At the rev-vdW-DF2 level, the band of the bend of OH bonded to two Hf (mixed with the Hf-O stretch of OH bonded to two Hf; the lower in wavenumber of 2 such; one mode per cell) at the reacting site before the step O-HfCl3* + H2O → O-HfCl2(OH)* + HCl (earlier: HfCl4 binds at O-H and loses Cl as HCl) on OH-covered monoclinic HfO₂(1̄11) (2.3 terminal OH nm⁻², 2.3 bridging OH nm⁻²) (1.3 nm² cell) (remark: not checked against measurements) shows an infrared band strength per cell for out-of-plane polarisation of 16 km/mol.
At the HSE06 ΔSCF on r2SCAN+rVV10 geometries level, a C atom (in a molecule with no bond to the surface; bonded to 2 O and C) of intact adsorbed EtCOOH on α-cristobalite SiO2(101) with 2.4 OSiMe3 and 2.4 OH per nm² (coverage 0.61 per nm²) (remark: not checked against measurements; one of several forms of this termination; at best metastable, as a reacted form is lower; less sure, as electrons probably drifted into a level that the hole pulls down) shows a ΔBE C 1s (ref. C bonded to 2 O and C in gas-phase EtCOOH) of -0.99 eV.